First-principles data

* S diffusion into the Ti(0001) surface, 1.9 sulfur atoms nm⁻², surface to subsurface (depth ≤ 2.15 Å), most stable site in each region: BEEF-vdW on rescaled rev-vdW-DF2 geometries (remark: not checked against measurements; magnetic, but relaxed without spin; a whole plane shifted sideways, so it may depend on the slab's size) overall electronic energy barrier (w/o ZPVE) 1.76 eV
* Sc-doped monoclinic Hf0.25Zr0.75O2 (P21/c) with Sc on 12.5% of cation sites and charge-compensating vacancies on 3.12% of O sites, cell and ions relaxed to zero stress, single Zr21Hf7Sc4O62 SQS cell: DFT-LDA (remark: not checked against measurements) calculated electronic band gap (counting any defect levels) 3.4 eV
* Si–Ge bond cleavage in Si(GeH3)(OH)F-GeH3 (a cluster model of SiGe) by F⁻ in aqueous solution, associative pathway, 3 additional explicit waters, etchant concentration 1 mol/L: ωB97M-V/SMD//B3LYP-D4 (remark: this method missed its lab check) product complex (PC) electronic energy relative to infinitely separated reactants -163.2 kJ mol⁻¹
* OH-covered a-SiO2 with 4.1 OH sites per nm², reaction O-H* + O-GeMe3* → (O)2GeMe2* + CH4 (later ligand exchange; following O-H* + GeMe4 → O-GeMe3* + CH4; the grafted Ge is bonded to one O of the surface), cell area 1.45 nm²: HSE06-D3(BJ)//r2SCAN+rVV10 with a CCSD(T) cluster correction (remark: r2SCAN+rVV10 missed its lab check on barriers; one patch of a glass that a learned potential made) Ea 2.41 eV, reverse energy barrier from the product state before desorption 2.74 eV
* antipolar orthorhombic (Pbca) Hf0.5Zr0.5O2 with Lu on 6.25% of the cation sites and compensating vacancies on 1.56% of the O sites, clamped to the polar phase's (001) plane at -2% biaxial strain, in its own lowest orientation, one quasi-random Hf15Zr15Lu2O63 cell: r2SCAN+rVV10 cell volume divided by the number of cation sites 33.50 Å3, mean of the two in-plane normal stresses (positive in tension) -0.2 GPa
* hydroxylated monoclinic HfO2(-111), with 2.3 terminal OH, 2.3 bridging OH and 2.3 H2O per nm², recoil ejection of Hf from the surface, hafnium at a depth of 2.31 Å from the slab's highest atom, attached through 6 Hf–O bonds, recoiling perpendicularly outward, 0 K, 1.31 nm² cell: HSE06 on r2SCAN geometries (remark: not checked against measurements) vertical dissociation energy for removing a neutral hafnium atom at fixed geometry 24.78 eV
* amorphous Ga-Zn oxide (Ga:Zn = 1:1), Ga atom (bonded to 4 O; 3.18 Å from the defect) at an O vacancy holding one H (charge -1; as H on metal; the missing O was bonded to 1 Ga and 3 Zn; nearest metals Zn at 1.7 Å, Zn at 1.9 Å, Ga at 2.2 Å, Zn at 2.6 Å and Ga at 3.2 Å): LAK on r2SCAN geometries (remark: such values missed their lab check; a learned potential made the glass; metals trap two of the electrons) ⁷¹Ga quadrupolar coupling constant C_Q 8.0 MHz
* clean NiSi(010) surface (indexed in Pnma with b as the shortest axis), Cl atom (bonded to In, and to Ni of the surface) of intact adsorbed InCl3, 0.89 nm⁻² coverage: r2SCAN+rVV10 (remark: the thin slab distorts; the surface is metastable, as it has a lower form; partly dissociated, with a bond stretched by over 18%; at best metastable, as a reacted form is lower) d_Cl-In 2.48 Å, adsorbate–substrate bond distance d(Cl–Ni) 2.34 Å, height relative to the topmost heavy atom of the surface before adsorption 2.5 Å
* amorphous In-Ga-Zn-O (In:Ga:Zn = 5:1:6), In atom (neighbours O at 2.08, 2.08, 2.11, 2.12 and 2.25 Å; nearest metal Zn at 3.07 Å; 2.55 Å from the defect) at interstitial H (charge +1; as a hydroxyl; nearest metals In at 2.5 Å, In at 2.6 Å, In at 2.7 Å, Ga at 2.7 Å and Zn at 3.0 Å): HSE06 on r2SCAN geometries (remark: such values missed their lab check, which had only other elements; a learned potential made the glass) ¹¹⁵In C_Q 178 MHz, quadrupole asymmetry parameter η 0.84
* bare Mo(110), band of the bend of CH bonded to two C and two Mo (mixed with the C-C stretch of CH bonded to two C and two Mo; the 3rd highest in wavenumber of 7 such; 2 modes per cell) at the reacting site after the step RuCp2 → Ru(C5H5)* + C5H5*, 1.1 nm² cell: rev-vdW-DF2 (remark: not checked against measurements; the product may have lower forms) IIR per cell (E ⊥ surface) 0.1 km/mol
* SnF4(s) in I4/mmm, etch reaction SnF4(s) + CF3COOH(g) → SnF3(CF3COO)(g) + HF(g): HSE06-D3(BJ)//r2SCAN+rVV10 (remark: only r2SCAN+rVV10 has a lab check's verdict) overall ΔE per removed atom 1.72 eV
* an extra Ar atom in amorphous Ti37Al27C36, mean over cells, no tunneling: PBEsol + harmonic transition-state theory on rescaled r2SCAN geometries and vibrations (remark: not checked against measurements; a site's energy may be too low, if the glass itself settled; a saddle's energy may be too low, if the glass itself settled; a most stable site has a host atom moved to another place, and a lower one may have been missed; an unconverged hop may be higher; mostly host atoms move at a saddle, so the prefactor is poor; leaves out a cell with no converged saddle; for H in metallic glasses such barriers are mostly above the measured ones; a learned potential made the glass; may be off by several orders of magnitude) log10 diffusivity (m²/s, 25 °C) -56.3, log10 diffusivity (m²/s, 100 °C) -46.5, log10 diffusivity (m²/s, 400 °C) -29.0